Computed values

Within DFT (LDA), phosphorus at the oxygen position (site 7 of 7) in CsHS2O7 (No. 2) (1 out of 28) (remark: doubtful: it includes the strain energy of another functional's geometry) is found to have an energy of substitution of 4.03 eV.
Within DFT (r2SCAN), a neutral missing lanthanum atom in LaPSe (No. 62) (24-atom simulation cell) is found to have a computed energy gap between occupied and unoccupied states of 0.000 eV.
Within hybrid DFT (HSE06), a (100)-oriented surface of Cs2MoOCl5 (No. 107) (10.7-Å-thick slab) is found to have a computed bandgap of 2.54 eV.
Within HSE12s, ScCoTiSi2 (No. 12) is found to have a D(E) averaged from about 0.4 eV below to about 0.4 eV above EF of 0.317 states/eV per atom.
Within DFT-PBEsol, Na3H2I (No. 71) is found to have a transverse elastic wave velocity in the polycrystal of 1.991 km/s and a Debye characteristic temperature from elastic data of 243.1 K.
A (110)-oriented surface of Zr3GaN (No. 63) (12.9-Å-thick slab) was studied in DFT-PBEsol, where its D(E) averaged from about 0.2 eV below to about 0.2 eV above EF equals 0.775 states/eV per atom.
A slab cut parallel to the (0001) plane of TaAlSi (approximately 11 Å thick, with Ge on the outermost Al sites) was studied in MS0 (remark: doubtful: the average over energy may be far from the value at the Fermi level itself, and can even change the other way), where its D(E) averaged from about 0.2 eV below to about 0.2 eV above EF equals 0.516 states/eV per atom.
The (100) surface of CaPt2GaSi (P4/nmm) (8.3 Å film) was studied in hybrid DFT (HSE06) (remark: doubtful: it includes the strain energy of another functional's geometry), where its γ_surf equals 1.03 J m⁻².